First-principles data

c-BAs, W_i center, with 1 × 10²⁰ cm⁻³ of charge-neutral defects by PBEsol (partly with r2SCAN force constants) + T-matrix and Boltzmann transport (remark: the same calculation in r2SCAN missed its lab check; from a small supercell, whose images affect the defect strongly; the force constants are rough) => LTC at 300 K with the defect modelled as massless and altering only the interatomic force constants 92.7 W/m-K